r2SCAN run on L12 Pt3Ge (space group No. 221) finished: density of states within about 0.2 eV of the Fermi level = 0.357 states/eV per atom, mean Fermi velocity = 3.374 10⁵ m/s
HSE06 run on Hf5Hg intermetallic (space group No. 123) finished: density of states within about 0.2 eV of the Fermi level = 0.853 states/eV per atom
LDA run on Cu2CdSnS2Te2 (space group No. 42), pressurized to 2 GPa finished: density of states within about 0.2 eV of the Fermi level = 0.066 states/eV per atom
HSE06 run on TaIr2Cu (space group I4/mmm) finished: density of states within about 0.2 eV of the Fermi level = 0.328 states/eV per atom, mean Fermi velocity = 7.769 10⁵ m/s